Simulation summary

compound	symmetry	case	theory	eQV_zz/h for the potassium-39 nucleus [MHz]	Voronoi atomic spin population ρ [electrons]
quartz (SiO<sub>2</sub>)	P3<sub>2</sub>21	K<sub>i</sub>–B<sub>Si</sub> pair, charge +1, spin 1/2, about C1 symmetry, nucleus: K with 7 O at 2.44 to 2.93 Å, part of the defect, 2.44 Å from the atom with the most spin	DD-PBE0 on HSE06 geometries	3.72	-0.001